Formula  Space group  System  Functional  Result
In$_{8}$(AsBrF$_{5}$)(AsF$_{6}$)$_{7}$  P1  -  DFT-r2SCAN  computed band gap 3.06 eV
(113) FePd$_{6}$Au surface  P4/mmm  -  DFT-r2SCAN  work function 4.96 eV
Sc2Zr2Co2In5  P2/m  -  DFT-r2SCAN  bulk modulus 86 GPa
Ni3RhGe4  P21/m  (102) surface, no spin  RPBE  work function 4.66 eV